tetragonal lanthanum mononitride [I4mm, no. 107]; r2SCAN meta-GGA; share of the equilibrium shape on its main form of face: 73 %; flatness of the equilibrium shape: 1